1. Nb₃SiC (Cmcm), substitutional nitrogen impurity at the carbon site, 1 in 6: MS2 electronic DOS in a window of about ±0.4 eV centered on the Fermi energy 0.436 states/eV per atom
2. marcasite-type RuN₂, substitutional cadmium impurity at the ruthenium site, 1 in 8: DFT (PBEsol) electronic DOS in a window of about ±0.4 eV centered on the Fermi energy 0.396 states/eV per atom
3. SrAg₉Zn₃ (C2/m), neutral zinc vacancy (10-fold site), 26-atom cell: DFT (PBEsol) (remark: doubtful: it relaxed to a cell whose proportions differ from the given one's by over 8%) electronic DOS in a window of about ±0.4 eV centered on the Fermi energy 0.331 states/eV per atom
4. ZrTiV₂N₄ (R3m): DFT (PBEsol) electronic DOS in a window of about ±0.4 eV centered on the Fermi energy 0.593 states/eV per atom
5. Sn₄Si₄C₃Ge₅ (P1), substitutional antimony impurity at the silicon site (site 1 of 4), 1 in 8: r2SCAN meta-GGA electronic DOS in a window of about ±0.4 eV centered on the Fermi energy 0.092 states/eV per atom
6. Pt₉Zn₂Sn (P4/mmm): r²SCAN+SOC electronic DOS in a window of about ±0.4 eV centered on the Fermi energy 0.677 states/eV per atom
7. SrAgZn₂In (C2), substitutional gold impurity at the silver site, 1 in 5: HSE06 hybrid DFT electronic DOS in a window of about ±0.4 eV centered on the Fermi energy 0.439 states/eV per atom
8. Ca₃Mg₄Ge₄ (C2/m), neutral magnesium vacancy, 33-atom cell: HSEsol electronic DOS in a window of about ±0.4 eV centered on the Fermi energy 0.175 states/eV per atom
9. HfTe (P4/nmm): r²SCAN+rVV10 electronic DOS in a window of about ±0.4 eV centered on the Fermi energy 0.595 states/eV per atom, Hill-averaged shear modulus GH 37.24 GPa, Young's modulus (Voigt–Reuss–Hill average) 90.98 GPa, C11 158.6 GPa, C12 88.61 GPa, C13 24.09 GPa
10. Sr₂AuGe₃ (Fmmm): HISS electronic DOS in a window of about ±0.4 eV centered on the Fermi energy 0.143 states/eV per atom
11. LiMnAs (P4/nmm), neutral arsenic vacancy, 24-atom cell: DFT (PBEsol) electronic DOS in a window of about ±0.4 eV centered on the Fermi energy 0.295 states/eV per atom, largest on-site spin moment 3.562 μ_B
12. Ce₆CoSn₂ (P-62m): DFT (PBEsol) electronic DOS in a window of about ±0.4 eV centered on the Fermi energy 3.788 states/eV per atom, highest zone-center phonon frequency of the computed cell 167.2 1/cm